| Compound | Space group | Theory | Formation energy [eV per atom] | measured |
|---|---|---|---|---|
| Sr8Pd23MoO32 | I-4m2 | HSE06 | -1.21 | - |
| NiPt2Zn | Cmmm | r2SCAN | -0.38 | - |
| α-germanium nitride | - | HSE06 | -0.09 | Ge3N4 (phase not stated): formation enthalpy -61.9 kJ/mol (298 K) |
| Ag2GeSe2S | Cmc21 | r2SCAN | -0.25 | - |
| NaAlO2 | Pna21 | r2SCAN | -2.81 | formation enthalpy -1135.1 kJ/mol (298 K) |
| CePtZn | Pnma | r2SCAN | -0.94 | - |
| LiVF6 | C2/m | r2SCAN | -3.04 | - |
| NaSb4Te7 | P-3m1 | r2SCAN+rVV10 | -0.24 | - |
| Mn6FeZnN2 | P4/mmm | r2SCAN | -0.31 | - |
| Ba4PdSn11O16 | Pm | r2SCAN | -1.74 | - |
| Sc5S7 | P-1 | r2SCAN | -2.20 | - |
| Nb5Cu4Si4 | I4/m | r2SCAN | -0.54 | - |